Calculated properties

According to learned potential, on a structure that it relaxed and DFT didn't, the (011) surface of Co3Ni2Ga4Ge2 (space group Immm) (slab: large) has an adsorption energy of COOH by a learned potential, on a structure that it relaxed and DFT didn't of -0.56 eV, an adsorption energy of HCOO by a learned potential, on a structure that it relaxed and DFT didn't of -0.96 eV and an adsorption energy of COOH less that of HCOO by a learned potential, on a structure that it relaxed and DFT didn't of 0.40 eV. According to learned potential, on a structure that it relaxed and DFT didn't, the (11-20) surface plane of iron silicide (Fe2Si) (space group P-3m1, #164) (slab: large) has an adsorption energy of COOH by a learned potential, on a structure that it relaxed and DFT didn't of -0.99 eV, an adsorption energy of HCOO by a learned potential, on a structure that it relaxed and DFT didn't of -1.42 eV and an adsorption energy of COOH less that of HCOO by a learned potential, on a structure that it relaxed and DFT didn't of 0.42 eV. At the learned potential, on a structure that it relaxed and DFT didn't level, the (001) surface plane of cobalt aluminum germanide (Co2AlGe) (space group Pmma, #51) (slab: large) shows an adsorption energy of COOH by a learned potential, on a structure that it relaxed and DFT didn't of -0.32 eV, an adsorption energy of HCOO by a learned potential, on a structure that it relaxed and DFT didn't of -0.98 eV and an adsorption energy of COOH less that of HCOO by a learned potential, on a structure that it relaxed and DFT didn't of 0.66 eV. According to learned potential, on a structure that it relaxed and DFT didn't, the (211) surface of FeSi (space group Pm-3m) (slab: large) has an adsorption energy of COOH by a learned potential, on a structure that it relaxed and DFT didn't of -0.94 eV, an adsorption energy of HCOO by a learned potential, on a structure that it relaxed and DFT didn't of -1.62 eV and an adsorption energy of COOH less that of HCOO by a learned potential, on a structure that it relaxed and DFT didn't of 0.69 eV.